Compound  Case  Method  Isotropic ¹³C hyperfine coupling a [MHz]  Axial ¹³C hyperfine coupling b (A∥ = a + 2b) [MHz]  Net spin on the atom (in its Voronoi cell) [electrons]  Net s spin on the atom (in its PAW sphere) [electrons]  Net p spin on the atom (in its PAW sphere) [electrons]
4H-SiC  chlorine–nitrogen defect pair (Cl<sub>C</sub>–N<sub>C</sub>), 4H polytype, charge -1, spin 1/2, on the hexagonal site of C and the hexagonal site of C, about C1 symmetry, nucleus: C with 4 Si at 1.88 to 1.89 Å, 4.42 Å from the atom with the most spin  HSE06 hybrid DFT  23.6  1.45  0.016  0.003  0.008